Formula	Symmetry	Theory	E_f [eV atom⁻¹]
V3AuO6	Pm, #6	r2SCAN+U	-2.03
V2SrO4Se2	P21, #4	DFT (r2SCAN)	-2.24
Ge3MoSe6	P-1, #2	r2SCAN+rVV10	-0.39
TaCu4O4	P1, #1	DFT (r2SCAN)	-1.41